DFT results

* AgAlS2 in P3m1, +3% biaxial strain in the (0001) plane: HISS calculated min. direct gap 3.626 eV; vs lab value: unstrained AgAlS2 (chalcopyrite, I-42d): band gap 3.13 eV